Simulation summary

DFT-PBE gives a B2 N1 P1(11-20) slab (P3m1, trigonal) (4.3 Å film) an electron affinity of 5.22 eV. r2SCAN+rVV10 gives a free-standing 2D crystal of S4 Sn1 Ti1 (P2/m, monoclinic) (2 layers) a cleavage energy of 0.30 J/m². DFT-PBEsol predicts that Cs2MgCdBr6 (P-3m1) has a mean electronic relative permittivity of 3.390, a long-wavelength refractive index (mean over directions) of 1.841 and a birefringence (extraordinary less ordinary index) of 0.031. DFT-PBE predicts that As1 P1 Sn1 Zn1 (Cc, monoclinic) has a bulk modulus of 59 GPa.